DFT results

Crystal; Symmetry; Case; Method; Remark; Result
Zn2SSe; P3m1; +2% uniaxial strain along [11-20], other dimensions held; LDA; -; calculated smallest valence-to-conduction band gap at the same k-point 1.415 eV
MoAg; Cmmm; -; PBEsol; -; maximum first-shell Mo–neighbour separation r_max 3.403 angstrom
Mg2CdZnTe4; P3m1, no. 156; P3m1 order with 10% unlike pairs; SevenNet-0 (machine-learned potential); -; relative energy vs. the P3m1 ordering with 20% heteroatomic pairs 0.394 meV per atom
Co3Pd; C2/m; spins ferromagnetic; PBEsol; -; magnetic moment per atom 1.35 μB per atom
RbLiF2; C2/c, no. 15; +1.6% uniaxial strain along [100]; PBE+D3(BJ); -; calculated energy gap 6.49 eV
marcasite-type iron diselenide; Pnnm, no. 58; +2.4% uniaxial strain along [010]; PBE; doubtful; "maximum first-shell Fe–neighbour separation r_max 2.408 angstrom; ⟨ε_⊥⟩ -0.301 %"
RhIrO4; Cmmm, no. 65; -; MACE-MPA-0 (machine-learned potential); -; bulk modulus K 219 GPa
AlB3N4; Pmm2, no. 25; -; PBEsol; doubtful: it includes the strain energy of another functional's geometry; E_f -0.89 eV/atom
Pb3SnTi2O9; Cm, no. 8; -0.5% uniaxial strain along [010]; PBE0; doubtful: the cell may not be fully relaxed; calculated energy gap 4.28 eV
PbAl2HfO6; P4/mmm, no. 123; -; RPBE; -; electron effective mass m* 0.51 m_e
Hf3ZrN4; Cmmm, no. 65; -; PBEsol; -; Debye temperature from elastic constants 533.1 K
WMo3SeTe7; P3m1, no. 156; -0.75% biaxial strain in the (0001) plane; rVV10; -; atomic volume 25.6 Å³ per atom
V2MoO8; -; 2D sheet, +1% uniaxial strain along a shortest lattice vector, other dimensions held; PBE; doubtful; conduction band minimum below the vacuum level 7.14 eV
Li2AsPS6; Cm; +2% biaxial strain in the (100) plane; r2SCAN; -; "energy relative to the unstrained structure 1.524 meV per atom; average of the two in-plane principal stresses (tension taken as positive) 0.615 GPa"
sodium ferrite; C2/m, no. 12; +1% uniaxial strain along [001]; r2SCAN; doubtful; "energy relative to the unstrained structure 0.484 meV per atom; σ_uniaxial (tensile > 0) 1.706 GPa"
Si2GeSn; Cm, no. 8; -1.2% uniaxial strain along [100]; MACE-MPA-0 (machine-learned potential); -; "energy relative to the unstrained structure 0.895 meV per atom; σ_uniaxial (tensile > 0) -0.975 GPa"